FeCo (No. 11), (010) facet, 4.0 Å film
functional: DFT (PBE)
magnetic moment: 2.31 μ_B/atom

sodium iron arsenide, (100)-oriented slab, about 8 Å thick (on the ordered crystal's own axes)
functional: revPBE
magnetic moment: 0.42 μ_B/atom

FeSb (P63/mmc), (11-20) surface, 8.0 Å film
functional: DFT (PBEsol)
magnetic moment: 0.96 μ_B/atom

vanadium(III) oxide bromide (No. 59)
functional: PBE+D3(BJ)
magnetic moment: 0.67 μ_B/atom